Calculated properties

[vdW-DF2] ethylenediamine adsorbed on bare Cu(111), molecular adsorption, coverage 1.14 nm⁻²: shortest bond from adsorbate N to surface Cu = 2.27 Å